Computed values

At the r2SCAN with spin–orbit coupling level, La4Al2O9 [P21/c, no. 14] shows a SOC-induced valence-band spin splitting of 0.00 meV, a linear spin-splitting coefficient for holes of 0.00 eV Å, a CB spin splitting of 0.00 meV and a spin-splitting coefficient α for conduction electrons of 0.00 eV Å.

According to r2SCAN with spin–orbit coupling, Cs2AsBr5 [I4mm, no. 107] has a SOC-induced valence-band spin splitting of 7 meV, a linear spin-splitting coefficient for holes of 0.14 eV Å, a CB spin splitting of 0.00 meV and a spin-splitting coefficient α for conduction electrons of 0.12 eV Å.

According to r2SCAN with spin–orbit coupling, Ca6N3HBr2 [P-3m1, no. 164] has a SOC-induced valence-band spin splitting of 0.00 meV, a linear spin-splitting coefficient for holes of 0.00 eV Å, a CB spin splitting of 0.00 meV and a spin-splitting coefficient α for conduction electrons of 0.00 eV Å.

According to r2SCAN with spin–orbit coupling, Ta12WO33 [C2, no. 5] has a SOC-induced valence-band spin splitting of 0.00 meV and a CB spin splitting of 0.00 meV.

At the r2SCAN with spin–orbit coupling level, CsScSnCl6 [P312, no. 149] shows a SOC-induced valence-band spin splitting of 21 meV and a CB spin splitting of 21 meV.

At the r2SCAN with spin–orbit coupling level, KCu2H3 [Cmcm, no. 63] shows a SOC-induced valence-band spin splitting of 0.00 meV, a linear spin-splitting coefficient for holes of 0.00 eV Å, a CB spin splitting of 0.00 meV and a spin-splitting coefficient α for conduction electrons of 0.00 eV Å.

According to r2SCAN with spin–orbit coupling, C12H18Cl4N4Zn [P-1, no. 2] has a SOC-induced valence-band spin splitting of 0.00 meV, a linear spin-splitting coefficient for holes of 0.00 eV Å, a CB spin splitting of 0.00 meV and a spin-splitting coefficient α for conduction electrons of 0.00 eV Å.

At the r2SCAN with spin–orbit coupling level, C8H9NO3 [P-1] shows a SOC-induced valence-band spin splitting of 0.00 meV, a linear spin-splitting coefficient for holes of 0.00 eV Å, a CB spin splitting of 0.00 meV and a spin-splitting coefficient α for conduction electrons of 0.00 eV Å.